UTl$_{2}$O$_{2}$F$_{4}$ (C2/m)
functional: r2SCAN+rVV10
m*$_{h}$ (4° off [101]): 1.2 mₑ
hole effective mass at 26° from the c axis: 2.3 mₑ
hole effective mass along b: 3.3 mₑ

LiZnH$_{3}$ (lithium zinc hydride) (P2$_{1}$/m)
functional: r2SCAN+rVV10
hole band mass in a direction inclined at 2° to [100]: 0.42 mₑ
hole effective mass along b: 0.68 mₑ
hole effective mass at 2° from the normal to the ab plane: 9.9 mₑ

Li$_{2}$CrV$_{3}$O$_{8}$ (lithium chromium vanadium oxide) (C2/c)
functional: r2SCAN+U
hole effective mass at 5° from the c axis: 1.4 mₑ
hole eff. mass (5° from bc-plane normal): 11 mₑ
hole effective mass along b: 21 mₑ

NaEuSiO4 (Pnma)
functional: DFT (r2SCAN)
hole effective mass along b: 1.2 mₑ
a-axis hole mass m$_{h}$,a: 5.5 mₑ
hole eff. mass (c direction): 6.0 mₑ

C$_{6}$H$_{4}$BrCu$_{2}$N$_{5}$ (Cc)
functional: r2SCAN+rVV10
hole eff. mass (c direction): 2.2 mₑ
hole effective mass along b: 9.4 mₑ
m$_{h}$* normal to the bc plane: 38 mₑ

Cu$_{2}$FeF$_{9}$ (copper iron fluoride) (P-3m1)
functional: r2SCAN+U
ab-plane hole mass: 1.3 mₑ
hole eff. mass (c direction): 1.5 mₑ

C$_{16}$H$_{12}$Cl$_{3}$NO$_{3}$ (P-1)
functional: r2SCAN+rVV10
m*$_{h}$ (7° off [11−1]): 1.5 mₑ
m*$_{h}$ (7° off [1−1−1]): 9.3 mₑ

VCu$_{3}$Te$_{2}$Se$_{2}$ (Cmm2)
functional: DFT (r2SCAN)
a-axis hole mass m$_{h}$,a: 0.42 mₑ
hole eff. mass (c direction): 0.49 mₑ
hole effective mass along b: 0.82 mₑ

OsK2RbO4 (No. 119)
functional: DFT (r2SCAN)
ab-plane hole mass: 24 mₑ
hole eff. mass (c direction): 16 mₑ

C10H9AuBrNS (P-1)
functional: r2SCAN+rVV10
hole effective mass at 5° from the b axis: 2.0 mₑ
hole eff. mass (21° from bc-plane normal): 6.5 mₑ
m*$_{h}$ (15° off [10−1]): 16 mₑ

ThCr2Si2-type Co$_{2}$RbSe$_{2}$ (I4/mmm)
functional: DFT (r2SCAN)
ab-plane hole mass: 1.3 mₑ
hole eff. mass (c direction): 0.55 mₑ

K3SmGa3B12S12I (P6322)
functional: DFT (r2SCAN)
ab-plane hole mass: 5.1 mₑ
hole eff. mass (c direction): 2.1 mₑ

Ra2ZnF6 (I4/mmm)
functional: DFT (r2SCAN)
ab-plane hole mass: 3.4 mₑ

Na$_{3}$TiV$_{3}$O$_{8}$ (sodium titanium vanadium oxide) (C2/m)
functional: r2SCAN+U
hole band mass in a direction inclined at 5° to [100]: 1.4 mₑ
hole effective mass along b: 3.6 mₑ
hole effective mass at 5° from the normal to the ab plane: 16 mₑ

K3GaSb2 (Ibam)
functional: r2SCAN+rVV10
hole effective mass along b: 1.1 mₑ
hole eff. mass (c direction): 1.9 mₑ
a-axis hole mass m$_{h}$,a: 3.4 mₑ

NaYCl$_{4}$ (sodium yttrium chloride) (P2/c)
functional: r2SCAN+rVV10
hole band mass in a direction inclined at 21° to [100]: 2.2 mₑ
hole effective mass at 21° from the normal to the ab plane: 11 mₑ
hole effective mass along b: 22 mₑ

RbK4CuAs2 (P63/mmc)
functional: r2SCAN+rVV10
ab-plane hole mass: 3.4 mₑ
hole eff. mass (c direction): 14 mₑ

Sr$_{2}$KIO$_{6}$ (P2$_{1}$/c)
functional: DFT (r2SCAN)
hole effective mass perpendicular to the ab plane: 6.1 mₑ
hole effective mass along b: 6.7 mₑ
a-axis hole mass m$_{h}$,a: 13 mₑ

K3BiHg2O6 (C2/m)
functional: DFT (r2SCAN)
hole band mass in a direction inclined at 2° to [100]: 1.7 mₑ
hole effective mass at 2° from the normal to the ab plane: 3.9 mₑ
hole effective mass along b: 4.2 mₑ

Fr$_{2}$RbHg$_{2}$F$_{7}$ (francium rubidium mercury fluoride) (I4/mmm)
functional: DFT (r2SCAN)
ab-plane hole mass: 1.2 mₑ

smithsonite (ZnCO$_{3}$)
functional: DFT (r2SCAN)
ab-plane hole mass: 1.5 mₑ
hole eff. mass (c direction): 3.6 mₑ

C$_{15}$H$_{9}$NO$_{2}$ (P-1)
functional: r2SCAN+rVV10
hole band mass in a direction inclined at 29° to [100]: 3.2 mₑ
m*$_{h}$ (20° off [110]): 7.8 mₑ
hole effective mass at 10° from the normal to the ab plane: 45 mₑ

haydeeite (Cu$_{3}$MgO$_{6}$H$_{6}$Cl$_{2}$)
functional: r2SCAN+rVV10
ab-plane hole mass: 1.7 mₑ

CaTlSeCl (R3m)
functional: r2SCAN+rVV10
ab-plane hole mass: 1.6 mₑ
hole eff. mass (c direction): 0.43 mₑ